Simulation summary

| formula | space group | method | formation energy per atom [eV/atom] |
|---|---|---|---|
| Sr6PdAu | R-3 | r2SCAN meta-GGA | -0.40 |
| sodium vanadium oxide (NaV<sub>2</sub>O<sub>5</sub>) | Pmn2<sub>1</sub>, no. 31 | r²SCAN+U | -2.42 |
| barium platinum sulfide (BaPt<sub>2</sub>S<sub>3</sub>) | P4<sub>1</sub>2<sub>1</sub>2, no. 92 | r2SCAN meta-GGA | -1.18 |
| Y3Ge5 | P-62c | r2SCAN meta-GGA | -0.77 |